| Formula | Space group | Case | Functional | Remark | Result |
|---|---|---|---|---|---|
| Y6Si2CI6 | C2/m | - | rev-vdW-DF2 | - | V/N 30.1 A^3/atom |
| Zr3Co4Ge2Si2 | Immm | neutral Co-on-Ge antisite, 33-atom cell | r2SCAN+rVV10 | - | density of states within about 0.4 eV of the Fermi energy 0.712 states/eV per atom |
| Si5CGe4 (010) | Cm | d_slab = 5.6 Å | DFT-LDA | - | density of states within about 0.2 eV of the Fermi energy 0.226 states/eV per atom |
| Ir7Ta | Fm-3m | neutral Ta vacancy defect, calculated in a cell of 32 atoms | r²SCAN | - | average outward movement of the atoms coordinating the defect site -0.012 Å; maximum host-atom displacement Δr_max 0.012 Å |
| Pd7YSi2 | I4/mmm | neutral O in an interstitial position, calculated in a cell of 30 atoms | GGA-PBEsol | - | density of states within about 0.4 eV of the Fermi energy 0.286 states/eV per atom |
| NiPtRhW (100) | I-4m2 | d_slab = 5.7 Å | vdW-DF | - | density of states within about 0.2 eV of the Fermi energy 1.153 states/eV per atom |
| Pt8TeSe7 | R3m | - | vdW-DF-cx | doubtful: it includes the strain energy of another functional's geometry | E_mix (ref. PtTe and PtSe, both R-3m) -0.065 meV/atom |
| CrMo2TaN2 | P4mm | C replacing N (next to 4 Cr, 1 Mo and 1 Ta), substitution level 1/8 | PBEsol+DMFT | - | largest screened d-shell local moment in the paramagnetic phase 2.339 μB; largest unscreened (instantaneous) d-shell local moment 2.841 μB |
| Ga2Te5 | I4/m | Pd substituting for Te (4-fold site), 1 in 20 | r²SCAN | - | length of lattice vector a 8.051 Å; c-axis lattice parameter 6.922 Å; average distance from the dopant site to its 4 nearest neighbors 2.682 Å; relative change in volume per atom -2.206 % |
| Zr5Si3 | Fmmm | Ga replacing Si (9-fold site), substitution level 1/12 | HSE | - | density of states within about 0.4 eV of the Fermi energy 0.710 states/eV per atom |
| MgCN2 | P63/mmc | Sb substituting for Mg, 1 in 18 | DD-RSH-CAM | doubtful | calculated largest spacing between adjacent energy levels near the Fermi level 2.651 eV |
| CdZn3S3Se | Amm2 | neutral Li interstitial, 32-atom cell, from the pure elements | PET-MAD-S 1.6 (machine-learned potential) | - | E_f -0.56 eV |